Calculated properties

Calculations on M'-dysprosium tantalate (-3% strain along the [010] axis, no transverse cell relaxation) with DFT (PBEsol) (remark: not the ground state; doubtful) yield an energy relative to the unstrained cell of 8.021 meV/atom. Calculations on monoclinic Pb$_2$P$_2$O$_7$ (lead pyrophosphate) in P2$_1$/c, No. 14 (+3% (001) biaxial strain) with MACE-MPA-0 (machine-learned potential) yield an energy relative to the unstrained cell of 4.467 meV/atom and a mean in-plane stress, positive in tension of 1.301 GPa. Calculations on CSi2N4 in P21/m (+2% uniaxial strain along [010]) with GFN1-xTB (tight binding) yield an energy relative to the unstrained cell of 4.178 meV/atom and a uniaxial stress, positive in tension of 7.039 GPa. With PET-OMAD-S (machine-learned potential), we obtain for tetragonal NbZrHf$_2$O$_8$ in P$\bar{4}$m2, No. 115 (+0.5% (110) biaxial strain) an energy relative to the unstrained cell of 0.700 meV/atom and a mean in-plane stress, positive in tension of 2.047 GPa. With PET-OMAD-S (machine-learned potential), we obtain for Zr2GeSiO8 in I-4 (-1% uniaxial strain along [100]) an energy relative to the unstrained cell of 0.848 meV/atom and a uniaxial stress, positive in tension of -2.737 GPa. Calculations on GeSi2N4 in Pm (-3.6% biaxial strain in the (100) plane, other dimensions held) with PET-OMAD-S (machine-learned potential) yield an energy relative to the unstrained cell of 48.13 meV/atom and a mean in-plane stress, positive in tension of -20.34 GPa. Calculations on triclinic Si$_6$C$_4$SnGe in P1, No. 1 (+1% (001) biaxial strain) with PET-OMat-S (machine-learned potential) yield an energy relative to the unstrained cell of 2.193 meV/atom and a mean in-plane stress, positive in tension of 2.558 GPa. Calculations on monoclinic ordered Hf$_{0.25}$Ti$_{0.75}$N in C2/m, No. 12 ((001) in-plane biaxial strain of +4.5%, no out-of-plane cell relaxation) with GFN1-xTB (tight binding) yield an energy relative to the unstrained cell of 54.55 meV/atom and a mean in-plane stress, positive in tension of 17.63 GPa. With MACE-MPA-0 (machine-learned potential), we obtain for trigonal NbHf$_2$O$_6$ in P$\bar{3}$m1, No. 164 (-3% (0001) biaxial strain) an energy relative to the unstrained cell of 15.86 meV/atom and a mean in-plane stress, positive in tension of -7.721 GPa. Calculations on rhombohedral CsBiF$_6$ (cesium hexafluorobismuthate) in R$\bar{3}$, No. 148 (-0.5% (0001) biaxial strain) with PET-OMat-S (machine-learned potential) yield an energy relative to the unstrained cell of 0.074 meV/atom and a mean in-plane stress, positive in tension of -0.105 GPa. With PET-OMat-S (machine-learned potential), we obtain for monoclinic NiPdSi$_2$ in P2$_1$/m, No. 11 (+1.5% (001) biaxial strain) an energy relative to the unstrained cell of 3.455 meV/atom and a mean in-plane stress, positive in tension of 2.716 GPa. With DFT (PBEsol), we obtain for tetragonal NiFe$_2$B in I$\bar{4}$, No. 82 (+1.5% (001) biaxial strain) (remark: doubtful) an energy relative to the unstrained cell of 5.661 meV/atom.